Simulation summary

[transition-state theory on optB88-vdW//r²SCAN+rVV10 (no better than guessing on published processes)] bare Ru(0001) versus hydroxylated wurtzite ZnO(0001), with 5.6 bridging OH per nm², initial uptake of bis(cyclopentadienyl)ruthenium with no inhibitor, at 10 Pa precursor (remark: r2SCAN+rVV10 missed its lab check on sticking probabilities; first steps on ideal surfaces, not a film's selectivity; the limits are for a further step that takes 1 s or no time; this approach missed its lab check on selectivity; uptake on Ru(0001) may be too high): lower limit of log10 of the uptake rate on Ru(0001) over that on ZnO (150 °C) = 12.4, lower limit of log10 of the uptake rate on Ru(0001) over that on ZnO (250 °C) = 10.9, lower limit of log10 of the uptake rate on Ru(0001) over that on ZnO (350 °C) = 9.9, upper limit of log10 of the uptake rate on Ru(0001) over that on ZnO (150 °C) = 15.0, upper limit of log10 of the uptake rate on Ru(0001) over that on ZnO (250 °C) = 13.0, upper limit of log10 of the uptake rate on Ru(0001) over that on ZnO (350 °C) = 11.6